Within DFT-PBEsol, a Fe$_5$Sn(10-10) slab (space group P-3m1) (7.1 Å thick film) is found to have a work function of 4.2 eV.

A sheet of α-ZrNCl (space group Pmmn) (3 layers) was studied in TM, where its CBM effective mass equals 0.34 m₀.

Within DFT-HSE06, LiSnBr$_3$ (space group P2$_1$/m) is found to have a computed VBM–CBM gap of 3.3 eV.

Within DFT-HSE06, the neutral point defect v$_{\mathrm{Ba}}$ in Ba$_2$Au$_3$ (space group R-3m) (35-site supercell, μ_Au at the Au-rich limit) (remark: doubtful: it includes the strain energy of another functional's geometry) is found to have an E$_f$ of 1.1 eV.

Within DFT-r2SCAN, Th2NAsO (space group P2/m) is found to have a formation energy per atom of -2.6 eV/atom.

A neutral Ru vacancy in LaRu2SiAs (space group I4mm) (25-atom cell) was studied in HISS, where its density of states within about 0.4 eV of the Fermi energy equals 0.336 states/eV per atom.

A (11-20) thin film of Ti$_6$GaN (thickness ≈ 12 Å, indices referred to the ordered cell, Hf substituted for the outermost Ti) was studied in DFT-PBEsol, where its average nearest-neighbor distance equals 2.133 angstrom, its distance between the outermost atomic planes equals 10.79 angstrom and its substituent–host nearest-neighbor distance in the film equals 2.067 angstrom.

Within AM05, a Mn$_2$CoZn(110) slab (space group F-43m) (4.0 Å thick film) (remark: doubtful) is found to have a density of states within about 0.2 eV of the Fermi energy of 0.796 states/eV per atom and a spin polarisation of the electronic states near the Fermi level of -57.73 %.

Within DFT-HSE06, Sc4CoPd2Zn (space group R-3m) is found to have a density of states within about 0.2 eV of the Fermi energy of 0.452 states/eV per atom.

Within DFT-r2SCAN, RuFeP$_2$ (space group Pmc2$_1$) is found to have a polycrystalline P-wave velocity of 7.126 km s⁻¹, a polycrystalline transverse sound velocity of 4.091 km s⁻¹ and a Debye temperature from elastic constants of 585.8 K.

Within DFT-HSE06, the neutral point defect Hf$_{\mathrm{Zr}}$ in HfZrGe$_2$ (space group R-3m) (cell size N$_{atoms}$ = 28) is found to have a density of states within about 0.4 eV of the Fermi energy of 0.188 states/eV per atom.

The (001) surface of CeSF (space group P4/nmm) (13.8 Å film) was studied in DFT-PBEsol, where its average nearest-neighbor distance equals 2.640 angstrom, its extent of the slab's atomic coordinates along the surface normal equals 11.93 angstrom and its shortest interatomic distance equals 2.523 angstrom.